Computed values

Task: estimate the GGA-PBEsol result for the band of the rock of GeH3 bonded to Si (mixed with the rock of GeH3 bonded to Ge; motion of the slab's own bonds; 2 modes per cell) at the reacting site after the step Ge2H6(g) → GeH3* + GeH3* (at the two atoms of one dimer (bare Si and bare Ge)) on otherwise H-terminated Si(001)-2×1 (2.4 nm² per periodic cell) (remark: the product may have lower forms).
Answer: intensity-weighted mean harmonic frequency 451 cm-1

Q: What does HSE06 on r2SCAN geometries give for an O atom (bonded to 4 Zn; 2.98 Å from the defect) at an O vacancy (charge +2; the missing O was bonded to 4 Zn; nearest metals Zn at 2.0 Å, Zn at 2.4 Å, Zn at 2.8 Å, Zn at 2.8 Å and Zn at 3.1 Å) in non-crystalline In-Zn oxide of metal composition In:Zn = 1:2 (remark: such values missed their lab check; a learned potential made the glass; includes a lasting rearrangement of the glass)?
A: The C_Q(¹⁷O) is 1.97 MHz.